formula, system, method, result
(101)-oriented SiO₂ in the alpha-cristobalite phase with 4.9 surface F atoms per nm², "etch step (*O)3SiF + CHF3(g) → (*O)2SiF2 + *OCHF2 (CHF3 breaking the Si-O back bond), cell area 1.63 nm²", r²SCAN+rVV10, Si-F distance at the transition state (a bond that the reaction forms) 1.76 Å; O-C distance at the transition state (a bond that the reaction forms) 2.42 Å; scissile F–C bond length in the transition structure 2.27 Å; scissile Si–O bond length in the transition structure 1.68 Å; lower bound on the imaginary frequency of the transition state 259 cm-1
Si(100)-(2×1):H with one H on each dimer atom, "etch step (*Si)2(*SiH)SiF + HF(g) + HF(g) → (*Si)2SiF2 + *SiH2 + HF(g) (HF breaking the Si-Si dimer bond, with a second HF as the proton's relay), 1.18 nm² supercell", r²SCAN+rVV10, "interatomic Si-F distance in the activated complex (bond made by the reaction) 1.87 Å; interatomic F-H distance in the activated complex (bond made by the reaction) 1.04 Å; interatomic Si-H distance in the activated complex (bond made by the reaction) 2.09 Å; F-H interatomic distance at the saddle point, shorter of two bonds the reaction breaks 1.28 Å; F-H interatomic distance at the saddle point, longer of two bonds the reaction breaks 1.34 Å; Si···Si separation in the transition state, a bond that is broken 2.47 Å"